DFT results

Crystal, Symmetry, System, Functional, Remark, Result
CoFCl, No. 11, -, rVV10, -, volume 17.2 Å³ per atom
Al2Mo5Ti, No. 166, "Zn_Al center, substituted fraction x = 1/8", PET-OMat-S (machine-learned potential), -, substitution energy 1.02 eV
Zr2PtNi3Si4, P-4m2, "neutral Si-on-Pt antisite, 40-atom cell", r2SCAN meta-GGA, -, average outward displacement of the defect's nearest neighbors 0.033 angstrom; largest host-atom relaxation distance 0.116 angstrom
MgCaLi2Cl6, No. 146, "Zn_Ca center, substituted fraction x = 1/4", DFT-LDA, doubtful: it includes the strain energy of another functional's geometry, substitution energy 4.28 eV
Sn3AuCa3Ge2, No. 189, -, DFT (PBEsol), -, lowest q = 0 optical phonon frequency ν_opt (minus sign if imaginary) 43.74 cm-1
Mn2CoAl, F-43m, "Li substituting for Co, 1 in 8", r2SCAN meta-GGA, -, total spin moment m_s of the cell 66 Bohr magnetons; largest local spin magnetic moment μ_spin 3.759 Bohr magnetons
In3Ga4AlAs8, Amm2, -, DD-r2SCANH, -, calculated max. energy gap near E_F 0.979 eV; calculated E_gap (HOMO-LUMO) 0.979 eV
Al2ZnSeTe3, No. 1, -, r2SCAN meta-GGA, -, volume 29.2 Å³ per atom
Ag7ZnPt, No. 44, -, r2SCAN meta-GGA, -, volume 16.6 Å³ per atom
Ti2Hf5C7, No. 2, "Na_Hf center (site 3 of 3), substituted fraction x = 1/10", r2SCAN meta-GGA, -, a-axis lattice constant 3.231 angstrom; unit-cell parameter b 7.227 angstrom; unit-cell edge length c 7.915 angstrom; mean dopant-site bond length (CN = 6) 2.440 angstrom; volume change per atom 0.719 %
RhRu5, -, "(100) surface slab, film thickness ca. 12 Å, Miller–Bravais indices {10-11} in the underlying hexagonal lattice", DFT (PBEsol), -, a-axis lattice constant 2.689 angstrom; unit-cell parameter b 9.708 angstrom; mean nearest-neighbor separation 2.577 angstrom; geometric thickness (center to center of the outermost atoms) 10.38 angstrom
Cu4Mn3Ge2, No. 189, "(10-10) facet, 12.0 Å slab", r2SCAN+rVV10, doubtful: it includes the strain energy of another functional's geometry, surface formation energy 1.52 J m-2
CuCoCa2O4, No. 65, -, WC, doubtful: it includes the strain energy of another functional's geometry, formation energy from the elements -1.74 eV per atom
AuKS3, No. 15, -, r2SCAN meta-GGA, -, formation energy from the elements -0.55 eV per atom
Co6PtFe2, No. 12, -, EAM (force field), -, volume 11.5 Å³ per atom
Zn2Ti3N, No. 213, "(001) facet, 8.4 Å slab", DFT (PBEsol), -, WF 3.77 eV